Simulation summary

(100) surface of Si0.5Ge0.5 in the 2×1 reconstruction with one H at each end of every dimer, etch step (*Ge)SiH3 + *Ge-H → *Ge + *Ge + SiH4(g) (SiH4 leaving, with a neighbour's H; once the site has reacted with 2 H2), at the Si atom initially coordinated to three H at 1.48, 1.48 and 1.49 Å and one Ge at 2.39 Å, breaking the 2.39 Å bond, 1.22 nm² supercell
functional: rev-vdW-DF2//r2SCAN+rVV10
remark: r2SCAN+rVV10 missed its lab check on desorption; may include the relief of strain in an etched pit; one random arrangement of the alloy
reaction energy (to the separated products): 0.77 eV
desorption energy of the gaseous product: 0.28 eV